Simulation summary

Crystal, System, Theory, Remark, Transition-state energy relative to the separated reactants [eV], Surface reaction barrier starting from the adsorbed state [eV], "Change in transition-state energy on inhibition, inhibited minus uninhibited, most favourable site on each surface [eV]", Energy of the adsorbed products relative to the separated reactants [eV]
"bare (010) surface plane of NiSi (Pnma indexing, shortest cell edge along b)", "reaction Ru(tmm)(CO)3 → Ru(tmm)(CO)2* + CO* (Ru(tmm)(CO)3 = tricarbonyl(trimethylenemethane)ruthenium) at a full inhibitor layer of butanethiol (bound by BuSH → C4H9S* + H*; 4.4 per nm²), less one molecule per cell,, lateral cell area: 1.13 nm²", r2SCAN+rVV10, not checked against measurements; the reference layer relaxed to a lower form; the slab has a lower form, 1.90, 2.23, 3.38, 0.40